Q: What does rev-vdW-DF2 give for CuPtZr₄ (I422, No. 97)?
A: The density of states N(E) averaged over approximately EF ± 0.2 eV is 1.063 states/eV per atom.

Task: estimate the GAM result for AlNiPdHf(101̄0) (P6₃mc, No. 186) (10.8 Å film) (remark: doubtful: it includes the strain energy of another functional's geometry).
Answer: E_surf 2.36 J m-2

Task: estimate the r2SCAN result for vanadium incorporated on the tellurium sublattice in paratellurite (tellurium(IV) oxide) (1 in 8).
Answer: net spin magnetization integrated over the cell 1 μ_B and maximum atom-resolved spin moment 0.744 μ_B

Q: What does HSE06 give for ZnLa₂Ca(0 0 1) (Immm, No. 71) (18.4 Å film)?
A: The computed E_gap is 0.00 eV.